Calculated properties

r2SCAN+rVV10 predicts that a Na monomer on Cu(111) (remark: this method missed its lab check on barriers; a barrier under about 0.01 eV isn't resolved) has a hopping diffusion barrier in the easiest direction of 0.006 eV.

rev-vdW-DF2 gives Y/MgO(100) (single adatom, bare surface) (remark: the same calculation in r2SCAN+rVV10 missed its lab check on barriers; the program warned about an electronic state) a hopping diffusion barrier in the easiest direction of 0.714 eV.

RPBE gives a Mg monomer on Al(111) (remark: the same calculation in r2SCAN+rVV10 missed its lab check on barriers) a hopping diffusion barrier in the easiest direction of 0.027 eV.

r2SCAN+rVV10 predicts that a single W adatom on Ru(0001) with 0.25 ML Cu substituted into the top layer (remark: not checked against measurements; the program warned about an electronic state; the slab's magnetism may be an artefact; the added element's arrangement is assumed) has a hopping diffusion barrier in the easiest direction of 1.448 eV.

r2SCAN+rVV10 gives one adsorbed nickel atom on a dimerized Si(100)-(2×1) surface whose dimer atoms each carry a single hydrogen atom (remark: this method missed its lab check on barriers; the adatom is metastable, as it's lower once it enters or rearranges the surface; it may sink or react before it hops; it lies within the top layers, so is no ordinary adatom; the saddle lies beneath the surface) a hopping diffusion barrier in the easiest direction of 0.745 eV.

r2SCAN+rVV10 predicts that an adsorbed Ti monomer on Mo(110) stretched biaxially by 1.5% (remark: not checked against measurements) has a hopping diffusion barrier in the easiest direction of 0.370 eV.

GGA-PBEsol gives an isolated Pt adatom on Pt(111) biaxially stretched by 1.5% (remark: not checked against measurements) a hopping diffusion barrier in the easiest direction of 0.359 eV.